Calculated properties

amorphous HfO<sub>2</sub> slab terminated by 6.7 F per nm², reaction HfCl4 → HfCl4* (between the inhibitors) at a full inhibitor layer of aniline (bound by aniline → aniline*; 3.3 per nm²), less one molecule per cell,, 1.19 nm² surface unit cell by optB88-vdW//r2SCAN+rVV10 (remark: not checked against measurements; one patch of a glass that a learned potential made; the slab has a lower form) -> reaction energy (from the separated reactants to the adsorbed products) -1.73 eV
clean (100) surface of TiN, reaction [C4H9S]* + MoO2Cl2 → Cl* + [C4H9S]MoO2Cl at a full inhibitor layer of butanethiol (bound by BuSH → C4H9S* + ½ H2; 5.6 per nm²), 1.78 nm² surface unit cell by optB88-vdW//r2SCAN+rVV10 (remark: not checked against measurements; other bonds change too; the reference layer relaxed to a lower form) -> reaction energy (from the separated reactants to the separated products) 1.25 eV
hydrogen-passivated Si<sub>0.5</sub>Ge<sub>0.5</sub>(100)-(2×1) surface with a single H on every dimer atom, reaction Ge-H* + HfCp(NMe2)3 → Ge-Hf(C5H5)(NMe2)2* + HNMe2 (HfCp(NMe2)3 = (cyclopentadienyl)tris(dimethylamido)hafnium), 1.22 nm² surface unit cell by optB88-vdW//r2SCAN+rVV10 (remark: not checked against measurements; one random arrangement of the alloy) -> reaction energy (from the separated reactants to the adsorbed products) -1.10 eV, reaction energy (from the separated reactants to the separated products) -0.59 eV, desorption energy of the gaseous product 0.51 eV
β-Si3N4(0001) with 6.0 Si-H and 6.0 NH per nm², reaction N-H* + RuCp2 → N-Ru(C5H5)* + CpH (RuCp2 = bis(cyclopentadienyl)ruthenium), 1.50 nm² cell by rev-vdW-DF2//r2SCAN+rVV10 (remark: not checked against measurements; other bonds change too; the gaseous product is hardly bound there) -> reaction energy (from the separated reactants to the adsorbed products) 2.28 eV
clean (111) facet of Cu, reaction RuO4 → RuO4* (between the inhibitors) at a full inhibitor layer of octylphosphonic acid (bound by OctPO3H2 → PC8H18O3* + ½ H2; 5.4 per nm²), less one molecule per cell,, 1.48 nm² surface unit cell by r2SCAN+rVV10 (remark: not checked against measurements; the inhibitors move aside, over an unknown barrier; the reference layer relaxed to a lower form) -> reaction energy (from the separated reactants to the adsorbed products) -2.77 eV
SiOCH model surface of methylated a-SiO<sub>2</sub> (2.8 Si-CH<sub>3</sub>/nm², 1.4 OH/nm²), reaction CCTBA → Co2(CO)5(C6H10)* + CO (CCTBA = dicobalt hexacarbonyl tert-butylacetylene) at a full inhibitor layer of (dimethylamino)trimethylsilane (bound by SiMe3(NMe2) + H* → SiC3H9* + C2H7N; 0.7 per nm²), 1.45 nm² surface unit cell by rev-vdW-DF2//r2SCAN+rVV10 (remark: not checked against measurements; its electronic state is in doubt; one patch of a glass that a learned potential made; the slab may have a lower form) -> reaction energy (from the separated reactants to the adsorbed products) 1.32 eV, reaction energy (from the separated reactants to the separated products) 1.54 eV
amorphous Al2O3 with 7.2 OH per nm², reaction SiCl4 → SiCl3* + Cl* (with one of the surface's OH pulled off it and onto the Si in the product's settled form, so that the unit has no bond to the surface), 1.11 nm² cell by r2SCAN+rVV10 (remark: not checked against measurements; a product has no bond to the surface, and might desorb; one patch of a glass that a learned potential made; other bonds change too; the slab has a lower form) -> reaction energy (from the separated reactants to the adsorbed products, with the surface annealed) -1.20 eV
clean (0001) facet of Ru, reaction Ru(tmm)(CO)3 → C7H5O3Ru* + H* (by C-H scission; Ru(tmm)(CO)3 = tricarbonyl(trimethylenemethane)ruthenium) at a full inhibitor layer of p-toluidine (bound by toluidine → C7H8N* + ½ H2; 1.9 per nm²), 1.57 nm² surface unit cell by rev-vdW-DF2//r2SCAN+rVV10 (remark: not checked against measurements; no path to this product was searched; the inhibitors move aside, over an unknown barrier) -> reaction energy (from the separated reactants to the adsorbed products) -1.63 eV
amorphous MoO<sub>3</sub> with an OH density of 4.1 nm⁻², as a model of native Mo oxide, reaction O-H* + MoO2Cl2 → O-MoO2Cl* + HCl at a full inhibitor layer of ethanol (bound by EtOH + OH* → C2H5O* + H2O; 3.4 per nm²), 1.46 nm² surface unit cell by rev-vdW-DF2//r2SCAN+rVV10 (remark: not checked against measurements; one patch of a glass that a learned potential made) -> reaction energy (from the separated reactants to the adsorbed products) 0.14 eV
bare CoSi<sub>2</sub>(111) slab with a Si-Co-Si top trilayer, reaction [C6H6N]* + Ru(tmm)(CO)3 → [C6H6N]Ru(tmm)(CO)2* + CO (Ru(tmm)(CO)3 = tricarbonyl(trimethylenemethane)ruthenium) at a full inhibitor layer of aniline (bound by aniline → C6H6N* + H*; 3.6 per nm²), less one molecule per cell,, 1.10 nm² surface unit cell by optB88-vdW//r2SCAN+rVV10 (remark: not checked against measurements) -> reaction energy (from the separated reactants to the adsorbed products) -0.33 eV, reaction energy (from the separated reactants to the separated products) 1.12 eV
H–Si(110) (every top-layer Si singly H-terminated), reaction Si3H8 → SiH(SiH3)2* + H* (opening one of the surface's Si-Si bonds), 1.25 nm² surface unit cell by optB88-vdW//r2SCAN+rVV10 (remark: not checked against measurements) -> reaction energy (from the separated reactants to the adsorbed products) 0.59 eV
clean (110) surface of NiAl, reaction [C4H9S]* + HfCl4 → Cl* + [C4H9S]HfCl3 at a full inhibitor layer of butanethiol (bound by BuSH → C4H9S* + ½ H2; 6.5 per nm²), 0.92 nm² surface unit cell by optB88-vdW//r2SCAN+rVV10 (remark: not checked against measurements) -> reaction energy (from the separated reactants to the adsorbed products) -0.27 eV
clean (110) facet of W, reaction [C6H6N]* + Hf(MeCp)2Me(OMe) → Me* + [C6H6N]Hf(MeCp)2(OMe)* (Hf(MeCp)2Me(OMe) = methoxo(methyl)bis(methylcyclopentadienyl)hafnium) at a full inhibitor layer of aniline (bound by aniline → C6H6N* + ½ H2; 2.7 per nm²), 1.48 nm² surface unit cell by optB88-vdW//r2SCAN+rVV10 (remark: not checked against measurements) -> reaction energy (from the separated reactants to the adsorbed products) -1.11 eV
w-CoO(0001) with a bridging OH density of 5.7 × 10¹⁴ cm⁻² (Co native oxide model), reaction Ru(tmm)(CO)3 → C7H5O3Ru* + H* (by C-H scission, and then H2O leaves to the gas; Ru(tmm)(CO)3 = tricarbonyl(trimethylenemethane)ruthenium) at a full inhibitor layer of butylphosphonic acid (bound by BuPO3H2 → PC4H10O3* + H*; 2.8 per nm²), less one molecule per cell,, 1.40 nm² surface unit cell by optB88-vdW//r2SCAN+rVV10 (remark: not checked against measurements; this method nearly closes the oxide's gap) -> reaction energy (from the separated reactants to the adsorbed products) 0.00 eV, reaction energy (from the separated reactants to the separated products) 0.69 eV